First-principles data

NiAg5Al2 (P4/mmm) by r2SCAN → volume per atom 15.6 Å³ per atom